Simulation summary

tetragonal F6K2MnPd (P4/m) was studied in r2SCAN+U, where its calculated smallest direct gap equals 1.67 eV.

Within HSE06 hybrid DFT, Rb2TiVF6 (C2/m) is found to have a calculated smallest direct gap of 2.37 eV and a density of 3.57 g cm⁻³.